Calculated properties

W4Se5S3 (Cm), neutral S-on-W antisite (site 4 of 4), 24-atom cell, from the pure elements
functional: DFT (LDA)
remark: doubtful: it includes the strain energy of another functional's geometry
defect formation energy: 4.66 eV

β-NaFeO2-type magnesium silicon nitride, neutral nitrogen vacancy (V_N) (site 1 of 2), 32-atom supercell, referenced to the pure elements
functional: DFT-r2SCAN
remark: doubtful: it includes the strain energy of another functional's geometry
defect formation energy: 5.82 eV

monoclinic KFeSe2 (No. 15), neutral potassium vacancy (V_K), 32-atom supercell, referenced to the pure elements
functional: DFT-PBEsol
defect formation energy: 2.57 eV

trigonal ZrTiS4 (No. 164), neutral hydrogen interstitial (H_i), 24-atom supercell, referenced to the pure elements
functional: PBE+D3(BJ)
defect formation energy: 0.10 eV

Zr3TiO8 (I-42m), neutral Zr vacancy (8-fold site), 24-atom cell, from the pure elements
functional: DFT-PBE
remark: doubtful
defect formation energy: 16.02 eV

tetragonal InGaN2 (No. 115), neutral gallium self-interstitial (Ga_i), 32-atom supercell, referenced to the pure elements
functional: DFT (LDA)
remark: doubtful: it includes the strain energy of another functional's geometry
defect formation energy: 4.98 eV

orthorhombic TaWMo2S8 (No. 25), neutral tungsten-on-sulfur antisite defect (W_S) (next to 1 Mo and 2 W), 24-atom supercell, referenced to the pure elements
functional: MACE-MPA-0 (machine-learned potential)
remark: doubtful: it includes the strain energy of another functional's geometry
defect formation energy: 5.02 eV

monoclinic In2Al3Sb5 (No. 8), neutral antimony vacancy (V_Sb) (site 3 of 5), 30-atom supercell, referenced to the pure elements
functional: DFT-PBE
remark: doubtful
defect formation energy: 2.96 eV